Relaxed structures from a DFT study of these cases, among others:
- the reaction 1/2 H2(g) → H(surface) on initially bare Mo(100), after adsorbing 1.3 H per nm²
- the reaction H(g) → H(surface) on initially bare Mo(100), after adsorbing 1.3 H per nm²
- the removal of one surface atom as Mo(g) on initially bare Mo(100), after adsorbing 1.3 H per nm²
- the removal of one surface atom as Mo(g) on bare Mo(100)
- the reaction 1/2 H2(g) → H(surface) on initially bare Mo(100), after adsorbing 2.5 H per nm²
- the reaction H(g) → H(surface) on initially bare Mo(100), after adsorbing 2.5 H per nm²
- the removal of one surface atom as Mo(g) on initially bare Mo(100), after adsorbing 2.5 H per nm²
- the reaction 1/2 H2(g) → H(surface) on initially bare Mo(100), after adsorbing 5.1 H per nm²

They can include metastable forms and reference structures, such as a clean host or a free molecule. Learned potentials proposed many of the starting structures, and made any amorphous part.

The surface at one coverage (HMo56, net moment 6.7 μB), relaxed in r2SCAN+rVV10 with the first 16 atoms held:
57
Lattice="8.8926 0 0 0 8.8926 0 0 0 29" pbc="T T F"
Mo 2.223 0 2
Mo 6.67 0 2
Mo 0 2.223 2
Mo 4.446 2.223 2
Mo 2.223 4.446 2
Mo 6.67 4.446 2
Mo 0 6.67 2
Mo 4.446 6.67 2
Mo 0 0 3.572
Mo 4.446 0 3.572
Mo 2.223 2.223 3.572
Mo 6.67 2.223 3.572
Mo 0 4.446 3.572
Mo 4.446 4.446 3.572
Mo 2.223 6.67 3.572
Mo 6.67 6.67 3.572
Mo 2.224 0.002 5.119
Mo 6.669 0.002 5.12
Mo -0.001 2.221 5.119
Mo 4.447 2.221 5.12
Mo 2.223 4.447 5.122
Mo 6.669 4.448 5.12
Mo 0 6.669 5.122
Mo 4.447 6.667 5.12
Mo 0.001 0 6.703
Mo 2.222 2.223 6.703
Mo 6.67 2.225 6.703
Mo 0.002 4.448 6.702
Mo 4.447 4.447 6.705
Mo 2.221 6.668 6.702
Mo 6.669 6.669 6.705
Mo 4.446 8.891 6.703
Mo 2.225 0.003 8.267
Mo 6.67 0.004 8.269
Mo 4.446 2.22 8.269
Mo 8.891 2.22 8.267
Mo 2.226 4.448 8.275
Mo 6.666 4.449 8.268
Mo 4.45 6.666 8.268
Mo 8.89 6.667 8.275
Mo 8.884 4.434 9.839
Mo 2.232 6.682 9.839
Mo 2.222 2.25 9.854
Mo 6.673 2.238 9.859
Mo 4.451 4.428 9.858
Mo 6.665 6.688 9.859
Mo 0.001 8.866 9.854
Mo 4.443 8.878 9.859
Mo 6.649 0.228 11.294
Mo 2.212 0.256 11.295
Mo 0.011 1.966 11.294
Mo 4.467 1.996 11.294
Mo 6.644 4.703 11.306
Mo 4.471 6.413 11.306
Mo 2.118 4.722 11.363
Mo 0.105 6.394 11.363
H 1.112 5.558 12.764

The surface at one coverage (H2Mo56, net moment 6.8 μB), relaxed in r2SCAN+rVV10 with the first 16 atoms held:
58
Lattice="8.8926 0 0 0 8.8926 0 0 0 29" pbc="T T F"
Mo 2.223 0 2
Mo 6.67 0 2
Mo 0 2.223 2
Mo 4.446 2.223 2
Mo 2.223 4.446 2
Mo 6.67 4.446 2
Mo 0 6.67 2
Mo 4.446 6.67 2
Mo 0 0 3.572
Mo 4.446 0 3.572
Mo 2.223 2.223 3.572
Mo 6.67 2.223 3.572
Mo 0 4.446 3.572
Mo 4.446 4.446 3.572
Mo 2.223 6.67 3.572
Mo 6.67 6.67 3.572
Mo 2.221 0.001 5.119
Mo 6.668 0.001 5.121
Mo 0.002 2.223 5.12
Mo 4.449 2.223 5.12
Mo 2.222 4.445 5.121
Mo 6.666 4.446 5.12
Mo 0.001 6.669 5.12
Mo 4.447 6.67 5.12
Mo 0.001 0 6.706
Mo 2.224 2.222 6.706
Mo 6.671 2.224 6.705
Mo 0.001 4.448 6.701
Mo 4.448 4.446 6.706
Mo 2.22 6.668 6.703
Mo 6.667 6.67 6.702
Mo 4.447 8.891 6.702
Mo 2.221 0.005 8.263
Mo 6.669 0.001 8.276
Mo 0.004 2.218 8.267
Mo 4.449 2.228 8.268
Mo 2.223 4.445 8.275
Mo 6.667 4.442 8.263
Mo 0.001 6.671 8.27
Mo 4.448 6.669 8.27
Mo 4.435 0.005 9.838
Mo 8.883 4.441 9.838
Mo 2.246 6.679 9.838
Mo 6.693 6.659 9.837
Mo 8.869 0.007 9.863
Mo 2.239 2.21 9.862
Mo 6.685 2.236 9.862
Mo 4.422 4.439 9.863
Mo 1.956 0.015 11.301
Mo 0.251 2.224 11.304
Mo 4.7 2.225 11.306
Mo 6.402 4.436 11.3
Mo 1.948 4.528 11.357
Mo 0.293 6.572 11.353
Mo 4.743 6.768 11.353
Mo 6.393 8.814 11.356
H 1.141 5.571 12.751
H 5.583 7.775 12.751

The surface at one coverage (H2Mo56, net moment 6.7 μB), relaxed in r2SCAN+rVV10 with the first 16 atoms held:
58
Lattice="8.8926 0 0 0 8.8926 0 0 0 29" pbc="T T F"
Mo 2.223 0 2
Mo 6.67 0 2
Mo 0 2.223 2
Mo 4.446 2.223 2
Mo 2.223 4.446 2
Mo 6.67 4.446 2
Mo 0 6.67 2
Mo 4.446 6.67 2
Mo 0 0 3.572
Mo 4.446 0 3.572
Mo 2.223 2.223 3.572
Mo 6.67 2.223 3.572
Mo 0 4.446 3.572
Mo 4.446 4.446 3.572
Mo 2.223 6.67 3.572
Mo 6.67 6.67 3.572
Mo 2.223 0.003 5.12
Mo 6.669 0.003 5.12
Mo 0 2.221 5.12
Mo 4.446 2.221 5.12
Mo 2.223 4.448 5.122
Mo 6.669 4.448 5.122
Mo 0 6.668 5.122
Mo 4.446 6.668 5.122
Mo 0 -0.001 6.703
Mo 4.447 -0.001 6.703
Mo 2.223 2.224 6.702
Mo 6.669 2.224 6.702
Mo 0.002 4.449 6.704
Mo 4.448 4.449 6.704
Mo 2.221 6.666 6.704
Mo 6.667 6.666 6.704
Mo 2.224 0.004 8.268
Mo 6.671 0.004 8.268
Mo 4.445 2.219 8.268
Mo 8.891 2.219 8.268
Mo 2.222 4.447 8.272
Mo 6.669 4.447 8.272
Mo 0.001 6.669 8.272
Mo 4.447 6.669 8.272
Mo 4.442 4.434 9.84
Mo 8.889 4.433 9.84
Mo 2.227 6.682 9.841
Mo 6.673 6.682 9.84
Mo 2.224 2.244 9.857
Mo 6.67 2.244 9.857
Mo -0.001 8.871 9.858
Mo 4.445 8.871 9.858
Mo 2.196 0.237 11.287
Mo 6.642 0.236 11.287
Mo 0.027 1.986 11.287
Mo 4.474 1.987 11.287
Mo 2.105 4.728 11.367
Mo 6.551 4.728 11.366
Mo 0.118 6.387 11.367
Mo 4.565 6.387 11.367
H 1.11 5.556 12.773
H 5.559 5.558 12.773

The surface at one coverage (H4Mo56, net moment 6.9 μB), relaxed in r2SCAN+rVV10 with the first 16 atoms held:
60
Lattice="8.8926 0 0 0 8.8926 0 0 0 29" pbc="T T F"
Mo 2.223 0 2
Mo 6.67 0 2
Mo 0 2.223 2
Mo 4.446 2.223 2
Mo 2.223 4.446 2
Mo 6.67 4.446 2
Mo 0 6.67 2
Mo 4.446 6.67 2
Mo 0 0 3.572
Mo 4.446 0 3.572
Mo 2.223 2.223 3.572
Mo 6.67 2.223 3.572
Mo 0 4.446 3.572
Mo 4.446 4.446 3.572
Mo 2.223 6.67 3.572
Mo 6.67 6.67 3.572
Mo 2.224 0.004 5.11
Mo 6.669 0 5.119
Mo 4.442 2.223 5.11
Mo 8.89 2.221 5.122
Mo 2.225 4.449 5.122
Mo 6.672 4.447 5.119
Mo 0 6.667 5.119
Mo 4.446 6.67 5.119
Mo 4.445 0.002 6.707
Mo 2.22 2.226 6.719
Mo 6.672 2.22 6.706
Mo 0.002 4.445 6.711
Mo 4.448 4.448 6.709
Mo 2.226 6.667 6.706
Mo 6.676 6.664 6.698
Mo 8.891 8.891 6.71
Mo 2.212 0.011 8.236
Mo 4.435 2.234 8.235
Mo 8.888 2.212 8.282
Mo 6.675 4.436 8.263
Mo 2.234 4.451 8.282
Mo 0.01 6.664 8.263
Mo 4.451 6.68 8.27
Mo 6.659 8.888 8.27
Mo 6.637 2.21 9.843
Mo 0.034 4.413 9.849
Mo 6.69 6.649 9.824
Mo 2.237 6.702 9.843
Mo 4.412 0.035 9.856
Mo 2.216 2.229 9.895
Mo 4.466 4.442 9.856
Mo 0.004 8.873 9.857
Mo 2.24 0.117 11.243
Mo 4.329 2.209 11.243
Mo 6.911 4.582 11.339
Mo 8.758 6.424 11.34
Mo 8.587 1.978 11.369
Mo 2.469 4.752 11.368
Mo 4.459 6.667 11.358
Mo 6.676 8.883 11.357
H 5.528 7.814 12.455
H 7.59 1.02 12.666
H 7.823 5.515 12.725
H 3.427 5.75 12.663

The surface at one coverage (H6Mo56, net moment 7.1 μB), relaxed in r2SCAN+rVV10 with the first 16 atoms held:
62
Lattice="8.8926 0 0 0 8.8926 0 0 0 29" pbc="T T F"
Mo 2.223 0 2
Mo 6.67 0 2
Mo 0 2.223 2
Mo 4.446 2.223 2
Mo 2.223 4.446 2
Mo 6.67 4.446 2
Mo 0 6.67 2
Mo 4.446 6.67 2
Mo 0 0 3.572
Mo 4.446 0 3.572
Mo 2.223 2.223 3.572
Mo 6.67 2.223 3.572
Mo 0 4.446 3.572
Mo 4.446 4.446 3.572
Mo 2.223 6.67 3.572
Mo 6.67 6.67 3.572
Mo 2.223 0 5.115
Mo 6.669 0.001 5.116
Mo 4.444 2.224 5.119
Mo 8.891 2.223 5.119
Mo 2.226 4.447 5.113
Mo 6.67 4.446 5.117
Mo 0 6.667 5.12
Mo 4.447 6.668 5.114
Mo 4.445 0 6.707
Mo 8.891 0 6.698
Mo 2.222 2.224 6.714
Mo 6.668 2.224 6.708
Mo 0.003 4.445 6.718
Mo 4.447 4.445 6.716
Mo 2.224 6.667 6.713
Mo 6.673 6.666 6.709
Mo 2.239 4.44 8.249
Mo 4.458 6.659 8.245
Mo 2.219 0.005 8.259
Mo 6.663 0 8.258
Mo 4.433 2.245 8.264
Mo 8.88 2.223 8.263
Mo 6.663 4.44 8.257
Mo 0.017 6.663 8.274
Mo 4.435 0.006 9.836
Mo 6.638 2.223 9.844
Mo 6.68 6.646 9.845
Mo 2.255 6.657 9.846
Mo 8.882 8.891 9.817
Mo 2.198 2.241 9.861
Mo 0.015 4.432 9.856
Mo 4.46 4.46 9.895
Mo 2.179 0.031 11.318
Mo 6.72 0.006 11.349
Mo 8.634 2 11.335
Mo 4.264 2.116 11.301
Mo 2.263 4.53 11.271
Mo 6.846 4.517 11.29
Mo 4.577 6.787 11.276
Mo 0.074 6.697 11.406
H 1.223 5.634 12.406
H 1.074 7.901 12.447
H 3.253 1.054 12.495
H 7.797 5.663 12.453
H 5.627 7.837 12.459
H 7.705 0.989 12.633

The surface at one coverage (H6Mo56, net moment 6.9 μB), relaxed in r2SCAN+rVV10 with the first 16 atoms held:
62
Lattice="8.8926 0 0 0 8.8926 0 0 0 29" pbc="T T F"
Mo 2.223 0 2
Mo 6.67 0 2
Mo 0 2.223 2
Mo 4.446 2.223 2
Mo 2.223 4.446 2
Mo 6.67 4.446 2
Mo 0 6.67 2
Mo 4.446 6.67 2
Mo 0 0 3.572
Mo 4.446 0 3.572
Mo 2.223 2.223 3.572
Mo 6.67 2.223 3.572
Mo 0 4.446 3.572
Mo 4.446 4.446 3.572
Mo 2.223 6.67 3.572
Mo 6.67 6.67 3.572
Mo 2.222 -0.001 5.116
Mo 6.669 0.002 5.117
Mo 0 2.221 5.117
Mo 4.447 2.224 5.116
Mo 2.222 4.446 5.116
Mo 6.669 4.448 5.117
Mo 0 6.667 5.117
Mo 4.447 6.67 5.116
Mo 4.448 0.003 6.706
Mo 2.221 2.22 6.706
Mo 6.67 2.226 6.714
Mo -0.001 4.444 6.714
Mo 4.448 4.449 6.706
Mo 2.221 6.667 6.706
Mo 6.67 6.672 6.714
Mo -0.001 8.89 6.714
Mo 6.677 0.011 8.26
Mo 4.451 2.237 8.258
Mo 8.885 2.212 8.26
Mo 2.219 4.432 8.258
Mo 6.677 4.458 8.26
Mo 4.451 6.684 8.258
Mo 8.885 6.658 8.26
Mo 2.219 8.879 8.258
Mo 4.459 0.028 9.833
Mo 2.211 2.195 9.833
Mo 4.459 4.474 9.833
Mo 2.211 6.641 9.833
Mo 6.679 2.25 9.859
Mo 8.883 4.419 9.858
Mo 6.679 6.697 9.858
Mo 8.883 8.865 9.858
Mo 6.526 0.244 11.311
Mo 0.146 1.978 11.312
Mo 4.419 2.267 11.333
Mo 2.25 4.403 11.332
Mo 6.524 4.692 11.312
Mo 0.145 6.424 11.312
Mo 4.418 6.713 11.333
Mo 2.25 8.849 11.332
H 1.208 0.99 12.53
H 5.463 1.233 12.528
H 3.334 3.335 12.451
H 1.206 5.435 12.53
H 5.462 5.68 12.529
H 3.334 7.781 12.451

The surface at one coverage (H8Mo56, net moment 6.8 μB), relaxed in r2SCAN+rVV10 with the first 16 atoms held:
64
Lattice="8.8926 0 0 0 8.8926 0 0 0 29" pbc="T T F"
Mo 2.223 0 2
Mo 6.67 0 2
Mo 0 2.223 2
Mo 4.446 2.223 2
Mo 2.223 4.446 2
Mo 6.67 4.446 2
Mo 0 6.67 2
Mo 4.446 6.67 2
Mo 0 0 3.572
Mo 4.446 0 3.572
Mo 2.223 2.223 3.572
Mo 6.67 2.223 3.572
Mo 0 4.446 3.572
Mo 4.446 4.446 3.572
Mo 2.223 6.67 3.572
Mo 6.67 6.67 3.572
Mo 6.67 -0.001 5.117
Mo 4.446 2.223 5.113
Mo 8.891 2.223 5.117
Mo 2.223 4.446 5.112
Mo 6.669 4.447 5.12
Mo 0.001 6.671 5.113
Mo 4.447 6.67 5.117
Mo 2.224 8.892 5.121
Mo 0 0 6.711
Mo 4.446 0.001 6.713
Mo 2.223 2.222 6.709
Mo 6.667 2.223 6.716
Mo 4.445 4.447 6.711
Mo 8.892 4.445 6.704
Mo 2.226 6.672 6.714
Mo 6.67 6.671 6.708
Mo 2.218 4.454 8.247
Mo 2.229 0.02 8.28
Mo 0.004 2.224 8.264
Mo 4.454 2.225 8.257
Mo 6.662 4.433 8.271
Mo 4.45 6.674 8.267
Mo 8.89 6.667 8.256
Mo 6.67 8.88 8.26
Mo 4.46 0.018 9.843
Mo 2.233 2.255 9.838
Mo 0.005 4.441 9.822
Mo 4.424 4.444 9.839
Mo 6.657 6.632 9.84
Mo 2.232 6.681 9.843
Mo 0.003 8.889 9.845
Mo 6.672 2.195 9.853
Mo 4.411 2.292 11.301
Mo 8.882 2.253 11.31
Mo 6.678 4.289 11.344
Mo 2.195 4.549 11.314
Mo 4.382 6.717 11.319
Mo 8.842 6.677 11.302
Mo 6.827 8.637 11.312
Mo 2.265 0.121 11.393
H 1.08 1.168 12.387
H 3.323 1.231 12.433
H 5.465 3.382 12.439
H 1.041 5.59 12.388
H 3.374 5.555 12.377
H 3.329 7.83 12.394
H 7.845 3.354 12.462
H 7.839 7.673 12.583

The surface at one coverage (H12Mo56, net moment 6.3 μB), relaxed in r2SCAN+rVV10 with the first 16 atoms held:
68
Lattice="8.8926 0 0 0 8.8926 0 0 0 29" pbc="T T F"
Mo 2.223 0 2
Mo 6.67 0 2
Mo 0 2.223 2
Mo 4.446 2.223 2
Mo 2.223 4.446 2
Mo 6.67 4.446 2
Mo 0 6.67 2
Mo 4.446 6.67 2
Mo 0 0 3.572
Mo 4.446 0 3.572
Mo 2.223 2.223 3.572
Mo 6.67 2.223 3.572
Mo 0 4.446 3.572
Mo 4.446 4.446 3.572
Mo 2.223 6.67 3.572
Mo 6.67 6.67 3.572
Mo 2.223 0 5.108
Mo 6.67 -0.001 5.114
Mo 0 2.224 5.112
Mo 4.446 2.222 5.111
Mo 2.223 4.447 5.114
Mo 6.67 4.445 5.109
Mo 0 6.67 5.112
Mo 4.446 6.669 5.111
Mo 0 0 6.718
Mo 2.222 2.223 6.719
Mo 6.67 2.221 6.713
Mo 0 4.447 6.718
Mo 4.446 4.447 6.714
Mo 2.224 6.67 6.715
Mo 6.669 6.67 6.722
Mo 4.446 8.891 6.719
Mo 6.67 4.432 8.243
Mo 6.671 0.006 8.28
Mo 4.453 2.237 8.261
Mo 8.89 2.229 8.254
Mo 2.218 4.442 8.272
Mo 0.007 6.664 8.263
Mo 4.446 6.673 8.269
Mo 2.216 8.889 8.252
Mo 0.004 0.012 9.835
Mo 4.433 0.012 9.829
Mo 2.232 2.21 9.832
Mo 6.667 2.234 9.832
Mo 8.887 4.442 9.841
Mo 4.449 4.452 9.827
Mo 6.677 6.642 9.834
Mo 2.222 6.672 9.83
Mo 2.242 0.015 11.342
Mo 8.877 2.123 11.303
Mo 4.422 2.214 11.344
Mo 6.657 4.493 11.288
Mo 6.664 0.013 11.412
Mo 2.278 4.503 11.358
Mo 8.884 6.63 11.355
Mo 4.437 6.68 11.403
H 1.085 1.087 12.373
H 3.351 1.096 12.375
H 5.534 1.111 12.374
H 7.752 1.14 12.414
H 3.356 3.365 12.373
H 5.559 5.547 12.355
H 7.787 5.531 12.384
H 1.155 5.586 12.384
H 3.338 5.573 12.413
H 3.32 7.784 12.358
H 5.553 7.788 12.383
H 7.792 7.779 12.359

The surface at one coverage (H16Mo56, net moment 5.7 μB), relaxed in r2SCAN+rVV10 with the first 16 atoms held:
72
Lattice="8.8926 0 0 0 8.8926 0 0 0 29" pbc="T T F"
Mo 2.223 0 2
Mo 6.67 0 2
Mo 0 2.223 2
Mo 4.446 2.223 2
Mo 2.223 4.446 2
Mo 6.67 4.446 2
Mo 0 6.67 2
Mo 4.446 6.67 2
Mo 0 0 3.572
Mo 4.446 0 3.572
Mo 2.223 2.223 3.572
Mo 6.67 2.223 3.572
Mo 0 4.446 3.572
Mo 4.446 4.446 3.572
Mo 2.223 6.67 3.572
Mo 6.67 6.67 3.572
Mo 2.223 0 5.11
Mo 6.67 0 5.11
Mo 0 2.223 5.11
Mo 4.446 2.223 5.11
Mo 2.223 4.446 5.11
Mo 6.67 4.446 5.11
Mo 0 6.67 5.11
Mo 4.446 6.67 5.11
Mo 0 0 6.722
Mo 4.446 0 6.722
Mo 2.223 2.223 6.722
Mo 6.67 2.223 6.722
Mo 0 4.446 6.722
Mo 4.446 4.446 6.722
Mo 2.223 6.67 6.722
Mo 6.67 6.67 6.722
Mo 2.223 0 8.27
Mo 6.67 0 8.27
Mo 0 2.223 8.27
Mo 4.446 2.223 8.27
Mo 2.223 4.446 8.27
Mo 6.67 4.446 8.27
Mo 0 6.67 8.27
Mo 4.446 6.67 8.27
Mo 0 0 9.815
Mo 4.446 0 9.815
Mo 2.223 2.223 9.815
Mo 6.67 2.223 9.815
Mo 0 4.446 9.815
Mo 4.446 4.446 9.815
Mo 2.223 6.67 9.815
Mo 6.67 6.67 9.815
Mo 2.223 0 11.397
Mo 6.67 0 11.397
Mo 0 2.223 11.397
Mo 4.446 2.223 11.397
Mo 2.223 4.446 11.397
Mo 6.67 4.446 11.397
Mo 0 6.67 11.397
Mo 4.446 6.67 11.397
H 1.112 1.112 12.375
H 3.335 1.111 12.375
H 5.558 1.112 12.375
H 7.782 1.111 12.375
H 1.112 3.335 12.375
H 3.335 3.335 12.375
H 5.558 3.335 12.375
H 7.781 3.335 12.375
H 1.112 5.558 12.375
H 3.335 5.558 12.375
H 5.558 5.558 12.376
H 7.782 5.558 12.375
H 1.112 7.781 12.375
H 3.335 7.781 12.376
H 5.558 7.781 12.375
H 7.781 7.781 12.375
